{"formula": "Pt6SiGe3", "sg": "C2/m", "xc": "DFT (PBE)", "mean distance from Ge to its 7 nearest neighbours [Å]": 2.601, "mean distance from Si to its 7 nearest neighbours [Å]": 2.585}